Computed values

Within r²SCAN, B replacing O (site 1 of 3) in gamma-Ti₃O₅ (site fraction 1/20) is found to have a lattice parameter a of 10.08 Å, a lattice parameter b of 5.100 Å, a cell length c of 7.200 Å, a ⟨d⟩ from the doped site to its 4 NNs of 2.034 Å and a relative change in volume per atom of 1.394 %. Within GGA-PBEsol, the (1 1 0) surface plane of tetragonal ZrNb₄Mn₅ in P4/mmm (slab thickness = 6.5 Å) is found to have a magnetic moment of 0.5 μ_B/atom. Within r²SCAN, the (112̄0) surface plane of rhombohedral Rb₂K₂BeAs₂ in R3̄m (slab thickness = 5.7 Å) is found to have a surface energy of 0.2 J/m². Within PET-OMat-S (machine-learned potential), rhombohedral AuSn₂Sb in R3̄m is found to have an elastic stiffness c44 of 41.77 GPa, a νH of 0.299, a speed of sound (longitudinal, polycrystalline) of 3.215 km/s, an aggregate shear-wave velocity VS of 1.722 km/s and a ΘD (elastic) of 192.0 K.